First-principles data

1. Nb2ReO3(111) surface (space group P4/mmm): r²SCAN work function 4.2 eV
2. MoGeSi (space group P3212), (11-21) surface: r²SCAN work function 4.4 eV
3. FeRuTe2Se2(001) surface (space group Pm), treated as non-magnetic: r2SCAN+rVV10 (remark: may be polar) surface energy 1.2 J/m2
4. Ni2V2O7 (space group C2/m): r2SCAN+U (remark: with a line 89% as strong at 774 cm⁻¹) frequency of the strongest infrared line 743 cm⁻¹